Calculated properties

spin-polarised G0W0 from HSE06 (with PBE+U's spin-orbit coupling added) run on CdVF4 (cadmium vanadium fluoride) in Cmmm, no. 65, start: HSE06 finished: HSE06+G0W0 band gap with spin-orbit coupling = 3.63 eV, splitting between majority- and minority-spin CBMs (HSE06-based G0W0, SOC included) = 0.20 eV, HSE06+G0W0+SOC energy of the lowest empty d level relative to the conduction band minimum = 4.00 eV
spin-polarised G0W0 from HSE06 (with PBE+U's spin-orbit coupling added) run on NiInF3 in Pm-3m, start: HSE06 finished: HSE06+G0W0 band gap with spin-orbit coupling = 5.31 eV, splitting between majority- and minority-spin CBMs (HSE06-based G0W0, SOC included) = 0.00 eV, HSE06+G0W0+SOC energy of the lowest empty d level relative to the conduction band minimum = 0.00 eV
spin-polarised G0W0 from HSE06 (with PBE+U's spin-orbit coupling added) run on CdMnO2 in I-42d, start: HSE06 finished: HSE06+G0W0 band gap with spin-orbit coupling = 1.58 eV, splitting between majority- and minority-spin CBMs (HSE06-based G0W0, SOC included) = 0.00 eV, HSE06+G0W0+SOC energy of the lowest empty d level relative to the conduction band minimum = 5.52 eV
spin-polarised G0W0 from HSE06 (with PBEsol+U's spin-orbit coupling added) run on nickel oxide (NiO) in Fm-3m, no. 225, start: HSE06 finished: HSE06+G0W0 band gap with spin-orbit coupling = 5.00 eV, splitting between majority- and minority-spin CBMs (HSE06-based G0W0, SOC included) = 0.00 eV, HSE06+G0W0+SOC energy of the lowest empty d level relative to the conduction band minimum = 0.55 eV
spin-polarised G0W0 from HSE06 (with PBEsol+U's spin-orbit coupling added) run on Ni6SiO8 in Fm-3m, start: HSE06 finished: HSE06+G0W0 band gap with spin-orbit coupling = 5.61 eV, splitting between majority- and minority-spin CBMs (HSE06-based G0W0, SOC included) = 0.00 eV, HSE06+G0W0+SOC energy of the lowest empty d level relative to the conduction band minimum = 0.14 eV
spin-polarised G0W0 from HSE06 (with PBE+U's spin-orbit coupling added) run on Ag3Mn2F7 (silver manganese fluoride) in Cm, no. 8, start: HSE06 finished: HSE06+G0W0 band gap with spin-orbit coupling = 4.01 eV, splitting between majority- and minority-spin CBMs (HSE06-based G0W0, SOC included) = 0.00 eV
spin-polarised G0W0 from HSE06 (with PBE+U's spin-orbit coupling added) run on AgNiF3 (silver nickel fluoride) in R-3c, no. 167, start: HSE06 finished: HSE06+G0W0 band gap with spin-orbit coupling = 5.72 eV, splitting between majority- and minority-spin CBMs (HSE06-based G0W0, SOC included) = 0.00 eV, HSE06+G0W0+SOC energy of the lowest empty d level relative to the conduction band minimum = 2.84 eV
spin-polarised G0W0 from HSE06 (with PBEsol+U's spin-orbit coupling added) run on La2Mn2O2S3 in I-4m2, start: HSE06 finished: HSE06+G0W0 band gap with spin-orbit coupling = 4.19 eV, splitting between majority- and minority-spin CBMs (HSE06-based G0W0, SOC included) = 0.00 eV, HSE06+G0W0+SOC energy of the lowest empty d level relative to the conduction band minimum = 0.25 eV